First-principles data

rev-vdW-DF2 predicts that an adlayer of MeCp on Hf/N-terminated HfN(100) (1.54 nm² cell) (remark: not checked against measurements) has a mean formation energy per adsorbate (0.6 per nm², against CH4(g) and H2(g)) of 4.51 eV, a mean formation energy per adsorbate (1.3 per nm², against CH4(g) and H2(g)) of 4.57 eV, a mean formation energy per adsorbate (1.9 per nm², against CH4(g) and H2(g)) of 4.55 eV, a mean formation energy per adsorbate (2.6 per nm², against CH4(g) and H2(g)) of 4.59 eV and a mean formation energy per adsorbate (3.2 per nm², against CH4(g) and H2(g)) of 4.96 eV. optB88-vdW//rev-vdW-DF2 gives an adlayer of CH3C on Al-terminated γ-TiAl(110) (1.37 nm² cell) (remark: not checked against measurements; the surface itself rearranges) a mean formation energy per adsorbate (8.8 per nm², against CH4(g) and H2(g)) of 1.97 eV and a mean formation energy per adsorbate (9.5 per nm², against CH4(g) and H2(g)) of 2.06 eV. RPBE//rev-vdW-DF2 predicts that N adatom layer on N/Ti-terminated TiN(100) (1.07 nm² cell) (remark: not checked against measurements; the surface itself rearranges) has a mean formation energy per adsorbate (3.7 per nm², against N2(g)) of 1.32 eV, a mean formation energy per adsorbate (5.6 per nm², against N2(g)) of 1.41 eV, a mean formation energy per adsorbate (7.5 per nm², against N2(g)) of 1.47 eV, a mean formation energy per adsorbate (9.3 per nm², against N2(g)) of 1.48 eV and a mean formation energy per adsorbate (11.2 per nm², against N2(g)) of 1.51 eV. RPBE//rev-vdW-DF2 gives Me-amd-covered Rh(111) (1.01 nm² cell, Me-amd: N,N'-dimethylacetamidinate) (remark: not checked against measurements; the surface itself rearranges; at best metastable in rev-vdW-DF2; a forced packing, past saturation) a mean formation energy per adsorbate (5.0 per nm², against CH4(g), NH3(g) and H2(g)) of 7.86 eV. r2SCAN+rVV10//rev-vdW-DF2 predicts that NH$_2$ on Ru(0001) (1.02 nm² cell) (remark: the surface itself rearranges; at best metastable in rev-vdW-DF2; lies above a mixture of thinner and denser layers in rev-vdW-DF2) has a mean formation energy per adsorbate (14.7 per nm², against NH3(g) and H2(g)) of 0.14 eV. rev-vdW-DF2 gives an adlayer of atomic I on Si-terminated C54-TiSi2(111) (1.36 nm² cell) (remark: not checked against measurements; the surface itself rearranges; at best metastable in rev-vdW-DF2) a mean formation energy per adsorbate (8.8 per nm², against I2(g)) of -0.91 eV. RPBE//rev-vdW-DF2 gives an adlayer of atomic N on Al/Ni-terminated NiAl(110) (0.94 nm² cell) (remark: not checked against measurements; the surface itself rearranges) a mean formation energy per adsorbate (6.4 per nm², against N2(g)) of 0.32 eV and a mean formation energy per adsorbate (10.7 per nm², against N2(g)) of 0.37 eV. r2SCAN+rVV10//rev-vdW-DF2 gives NH on RhAl(110) with mixed Al/Rh termination (1.01 nm² cell) (remark: not checked against measurements; the surface itself rearranges; may be far too high, as forms that rebuild the surface were set aside) a mean formation energy per adsorbate (13.8 per nm², against NH3(g) and H2(g)) of 0.45 eV.